Simulation summary

Compound	Method	Remark	Intrinsic thermopower at 600 K with a scattering rate proportional to the density of states [uV/K]	Intrinsic thermopower at 900 K with a scattering rate proportional to the density of states [uV/K]
chalcopyrite BeGeAs2	r²SCAN + SOC	The undoped crystal's own electrons and holes change the coefficient by 10 μV/K or more up to 10¹⁸ per cm³ at 900 K, and the second set's often at heavier doping and lower temperature too. Those values hang on the gap, and on giving electrons and holes the same relaxation time. r2SCAN usually makes a gap too narrow. HSE06 gives these bands a gap of 1.19 eV	19	19